OH-terminated α-cristobalite SiO₂(101) with 4.9 OH nm⁻² as single silanols, reaction O-H* + Si(NMe2)4 → O-Si(NMe2)3* + HNMe2 (first ligand exchange), lateral cell size 1.63 nm² | r²SCAN+rVV10 (remark: so low a frequency is only rough) | lower limit for the imaginary reaction-coordinate frequency of the activated complex: 112 1/cm
amorphous InGaZnO₄ surface with 6.9 OH groups per square nanometer, reaction OH* + MeOH → OMe* + H2O (surface group's replacement), lateral cell size 1.16 nm² | r²SCAN+rVV10 (remark: one patch of a glass that a learned potential made; so low a frequency is only rough) | lower limit for the imaginary reaction-coordinate frequency of the activated complex: 99 1/cm
amorphous Si₂N₂O terminated with 1.7 NH₂, 3.4 OH and 3.4 NH groups per nm², etch step (*N)(*O)2SiF + HCl(g) → (*N)(*O)SiClF + *OH (HCl breaking the Si-O back bond), reacting Si (pre-reaction bonds Si–F 1.59, Si–O 1.62/1.62, Si–N 1.70 Å), 1.62 Å bond broken, 1.18 nm² slab cell | r²SCAN+rVV10 (remark: one patch of a glass that a learned potential made; one site of one small amorphous model; the surface is metastable, as it has a lower form; so low a frequency is only rough) | lower limit for the imaginary reaction-coordinate frequency of the activated complex: 84 1/cm
clean InP(110), reaction Zn(C2H5)2(g) → ZnC2H5* + C2H5* (dissociative adsorption; ZnC2H5 goes to the P atom and C2H5 to the In atom) at two bonded surface atoms (bare In and bare P), 1.47 nm² cell | r²SCAN+rVV10 (remark: so low a frequency is only rough) | lower limit for the imaginary reaction-coordinate frequency of the activated complex: 74 1/cm